First-principles data

Crystal, System, Functional, Remark, Result
"hydroxylated monoclinic ZrO2(-111), with 4.5 bridging OH per nm², carrying the product of Ru(C6H6)(chd) → Ru(C6H6)* + chd", "reaction Ru(C6H6)* + H2 → Ru(H2)* + C6H6 (with the co-reactant's H-H bond parted), cell footprint 1.33 nm²", r2SCAN+rVV10, not checked against measurements, ΔE_rxn (separated reactants → separated products) 1.43 eV
amorphous SiO2 with 4.1 OH per nm², "reaction O-H* + HfCl4 → O-HfCl3* + HCl at a full inhibitor layer of (tert-butyl)(dimethylamino)dimethylsilane (bound by SiMe2(tBu)(NMe2) + H* → SiC6H15* + C2H7N; 2.1 per nm²), less one molecule per cell,, 1.45 nm² cell, gas at 10 Pa", transition-state theory on ωB97M-V//r2SCAN+rVV10, not checked against measurements; one patch of a glass that a learned potential made; the slab has a lower form; with estimated vibrations, "Arrhenius activation energy Ea with the adsorbed state as initial state, T = 250 °C 0.62 eV; log10 k_fwd (k_fwd in s⁻¹, adsorbed reactant) at 250 °C 7.1; base-10 logarithm of the reverse rate coefficient in s⁻¹ at 250 °C 10.6; log10 of the reactive sticking coefficient at 250 °C 0.0"
bare iridium(111), "reaction Hf(NMe2)4 → C8H23HfN4* + H* (by C-H scission; Hf(NMe2)4 = tetrakis(dimethylamido)hafnium) at a full inhibitor layer of (dimethylamino)trimethylsilane (bound by SiMe3(NMe2) → SiC5H14N* + ½ H2; 1.9 per nm²), less one molecule per cell,, 1.59 nm² surface unit cell, gas-phase pressure of 10 Pa", transition-state theory on rev-vdW-DF2//r2SCAN+rVV10, not checked against measurements; with estimated vibrations, "Arrhenius activation energy Ea with the adsorbed state as initial state, T = 250 °C 0.82 eV; log10 k_fwd (k_fwd in s⁻¹, adsorbed reactant) at 250 °C 5.2; base-10 logarithm of the reverse rate coefficient in s⁻¹ at 250 °C 7.4; log10 of the reactive sticking coefficient at 250 °C 0.0"
bare tungsten(110), "reaction MoF6 → MoF5* + F* at a full inhibitor layer of aniline (bound by aniline → C6H6N* + ½ H2; 2.7 per nm²), less one molecule per cell,, 1.48 nm² surface unit cell, gas-phase pressure of 10 Pa", transition-state theory on r2SCAN+rVV10, not checked against measurements; an unconfirmed saddle; with estimated vibrations, "Arrhenius activation energy Ea with the adsorbed state as initial state, T = 400 °C 0.13 eV; log10(ν / s⁻¹) of the reaction out of the adsorbed state at 400 °C 13.2; log10 k_fwd (k_fwd in s⁻¹, adsorbed reactant) at 400 °C 12.2; base-10 logarithm of the reverse rate coefficient in s⁻¹ at 400 °C 12.1; log10 of the site-normalized forward reaction rate in s⁻¹ at 400 °C, treating the reaction as irreversible 4.1"
amorphous HfO2 with 6.7 OH/nm², "reaction O-[C3H9Si]* + ZnEt2 → O-ZnEt* + [C3H9Si]Et (ZnEt2 = diethylzinc) at a full inhibitor layer of (dimethylamino)trimethylsilane (bound by SiMe3(NMe2) + H* → SiC3H9* + C2H7N; 2.5 per nm²), 1.19 nm² surface unit cell, gas-phase pressure of 10 Pa", transition-state theory on optB88-vdW//r2SCAN+rVV10, not checked against measurements; one patch of a glass that a learned potential made; with estimated vibrations, "log10 k_fwd (k_fwd in s⁻¹, adsorbed reactant) at 250 °C -10.7"
"bare TaN(100) (cubic, distorted)", "trichloro(cyclopentadienyl)hafnium adsorbed, cell footprint 1.54 nm²", r2SCAN+rVV10, its electronic state is in doubt; the ideal slab's distortion is peculiar to this cell, shortest distance from the molecule's Cl to the surface's Ta 2.49 Å; shortest distance from the molecule's Hf to the surface's N 2.31 Å; percentage elongation of the most stretched Hf-Cl bond of the adsorbate 19 %; net Bader charge of the adsorbed molecule -0.69 e
bare copper(111), "full inhibitor layer of isopropanol (bound by iPrOH → C3H7O* + ½ H2), A = 1.48 nm², θ = 3.4 molecules nm⁻²", r2SCAN+rVV10, this method missed its lab check on layers' densities and losses, mean energy of reaction per molecule -0.67 eV
bare ruthenium(0001), "reaction RuO4 → RuO3* + O* at a full inhibitor layer of 1-hexyne (bound by BuCCH → C6H9* + ½ H2; 6.3 per nm²), less one molecule per cell,, cell footprint 1.57 nm²", r2SCAN+rVV10, "not checked against measurements; a structure isn't fully relaxed; from a constrained structure, not a true saddle; the inhibitors move aside, over an unknown barrier; the top may be a constrained point on the way into the layer", "apparent barrier (transition state vs. separated reactants) -0.59 eV; ΔETS = ETS(with inhibitor) − ETS(without inhibitor), best site on each surface 4.68 eV"